Ba3InB9O18 (P6_3/m) was studied in DFT-HSE06, where its calculated energy gap equals 6.79 eV.